compound, case, theory, remark, result
Pca2_1 Hf0.5Zr0.5O2 (011) slab in vacuum (8 cation layers), "P ∥ c, alternating Hf/Zr planes, 3 O_ads (peroxo) per face per 37 Å²", r2SCAN on r2SCAN+rVV10 geometries, not checked against measurements; includes the effect of the field from its faces' net charge, "slab energy in excess of the bulk crystal and free O2 at 0 K, divided by the total area of both surfaces 2.375 J/m^2; energy with respect to the bulk monoclinic (P21/c) phase and isolated O2 at 0 K 749.0 meV per cation"
"free-standing wz-ZnO(0001) (bulk space group P6_3mc, thickness of 6 cation layers)", "2×2 supercell, 3 OH⁻ adsorbed on the positive surface and as many H⁺ on the negative surface per 36 Å² cell", LDA on r2SCAN+rVV10 geometries, "not checked against measurements; unsure, as the film's gap is nearly or fully closed in r2SCAN+rVV10; includes the effect of the field from its faces' net charge", "slab energy in excess of the bulk crystal and free H2O at 0 K, divided by the total area of both surfaces 0.752 J/m^2; E − E(bulk P63mc wurtzite + free H2O) at 0 K 141.4 meV per cation"
a free-standing (001) film of 6 cation layers cut from polar orthorhombic (Pca21) ZrO2, "polar axis c, with 1 HCl taken up on each face per 27 Å² cell, faces named by its polarization as cut", LDA on r2SCAN+rVV10 geometries, "not checked against measurements; the film left that phase as it relaxed, and what it became depends on the search", "slab energy in excess of the bulk crystal and free HCl at 0 K, divided by the total area of both surfaces 0.266 J/m^2; energy with respect to the bulk monoclinic (P21/c) phase and isolated HCl at 0 K 114.0 meV per cation"